First-principles data

1. chalcopyrite SnMgSb2: r²SCAN+rVV10 EFG Vzz (Mg) 0.23 ×10²¹ V/m², electric field gradient asymmetry η at the magnesium nucleus 0.00, Mg NQCC (absolute value) 1.08 MHz, highest pure quadrupole resonance frequency of magnesium 0.325 MHz, EFG Vzz (Sn) 0.56 ×10²¹ V/m², electric field gradient asymmetry η at the tin nucleus 0.00